Computed values

r2SCAN gives the (010) surface of NbGaGe in Fdd2 (slab: large) an E_ad of N using r²SCAN of -1.07 eV. r2SCAN predicts that the (100) surface of nickel digermanide (NiGe2) in Cmce (slab: large) has an E_ad of N using r²SCAN of 0.59 eV, an E_ad of O using r²SCAN of 0.40 eV and an E_ads(N) − E_ads(O) (r2SCAN) of 0.187 eV. r2SCAN gives the (112) surface of Fe4GaAl3 in Pmmm (slab: large) an E_ad of N using r²SCAN of -0.13 eV, an E_ad of O using r²SCAN of -1.20 eV and an E_ads(N) − E_ads(O) (r2SCAN) of 1.074 eV. r2SCAN gives the (001) surface of Sc2Zr2Co2In5 in P2/m (slab: large) an E_ad of N using r²SCAN of -1.26 eV.